| Formula | Case | Functional | Remark | Result |
|---|---|---|---|---|
| a Si dangling bond (backed by three Si) near the interface of HfO2/SiO2 on Si(001) | 0.4 Å into the Si from interface 1, the upper (001) face of Si against SiO2, total charge +1, reaction: Si-H + H on an anion → bare Si + H2 | HISS | one path at one site in one model; the products have a lower arrangement; the same calculation in HSE06 missed its lab check | energy of the final state with respect to the bare neutral dangling bond, a free H2 molecule and a hole at the silicon valence band maximum -0.16 eV |
| reaction Ni(EtCp)2* → Ni(cyclo[C(CHCH3)CHCHCHCH])(EtCp)* + H* on Al/Ni-terminated NiAl(110) | - | harmonic transition-state theory on RPBE//rev-vdW-DF2 | the reactant is unbound in this method, so this means little | log₁₀ of the forward rate constant kf (s⁻¹) at 200 °C 1.0; log₁₀ of the forward rate constant kf (s⁻¹) at 300 °C 3.0; log₁₀ of the forward rate constant kf (s⁻¹) at 400 °C 4.4 |